DFT results

| compound | theory | oxygen 1s binding-energy shift ΔE<sub>B</sub> [eV] | ΔBE(Si 2p, left atom) [eV] |
|---|---|---|---|
| Si–Si dimer with its dangling bonds capped by –Br (left) and –OH (right) under an applied strain of +0.5% | VASP (PBE, half hole) | -0.27 | 0.60 |
| H<sub>2</sub>N-Si-S-Si(O)-OCH<sub>3</sub> dimer structure at a strain of +1% | Quantum ESPRESSO (PBE, equivalent core) | 0.33 | 1.06 |